At the r²SCAN-D4/SMD//B3LYP-D4 with no outer waters level, the aqueous conversion of [Zn(C3H4N2)2(OH)(H2O)2]⁺ (trigonal bipyramidal, singlet, ligand bound by 2 ring N, protonated at ring N ×2) to [Zn(C3H3N2)(C3H4N2)(H2O)3]⁺ (trigonal bipyramidal, singlet, ligand bound by 2 ring N, protonated at ring N) (balanced by liquid water; ligand, in any protonation state: pyrazole) (remark: not checked against measurements) shows a standard Gibbs energy change at 25 °C of -0.3 kJ/mol. At the r²SCAN level, an In atom (bonded to 5 O; to 6 O without the defect; 2.75 Å from the defect) at an O vacancy holding one H (charge -1; as H on metal; the missing O was bonded to 3 In and 1 Zn; nearest metals In at 2.0 Å, In at 2.0 Å, Zn at 2.3 Å, In at 2.7 Å and Zn at 3.2 Å) in amorphous multicomponent oxide with In, Ga and Zn cations in a mole ratio of 4:2:3 (remark: not checked against measurements; a learned potential made the glass; it may ionize in a larger cell; metals trap two of the electrons, and in HSE06 such forms are almost never as stable as charge +1; without the cell's charged background, about 0.2 eV higher per unit of positive charge; with the core hole its sign may differ) shows an initial-state In 1s binding-energy shift (relative to its element's mean in the defect-free film) of -0.01 eV and an initial-state In 1s binding-energy shift (relative to the same atom without the defect) of 0.21 eV.